DFT results

Crystal, Space group, Case, Functional, Isomer shift against Ru metal (Ru) [mm/s], Quadrupole coupling (Ru) [mm/s], Field gradient Vzz (Ru) [×10²¹ V/m²], Field gradient's asymmetry (Ru)
LaRuSn2, "P21/m, monoclinic", 99Ru Mössbauer spectrum, DFT (r2SCAN), -0.52, -0.43, -5.59, 0.45